With r2SCAN+rVV10, we obtain for Ag2SbAsTe4 (P2/m) a plasma energy ħω_p of 3.16 eV, an rms band velocity at the Fermi level of 5.70 ×10⁵ m/s, an interconnect figure of merit ρλ of 31.3 ×10⁻¹⁶ Ω m², a minimum plasma frequency of 3.07 eV, a maximum plasma frequency of 3.28 eV and a resistivity × MFP along the best axis of 30.2 ×10⁻¹⁶ Ω m².
Calculations on hexagonal HLuSe (P-6m2) with r²SCAN yield a ΔE_hull of 0.0 meV/atom, an energy of cohesion of 4.62 eV atom⁻¹ and a density of 9.12 g/cm3.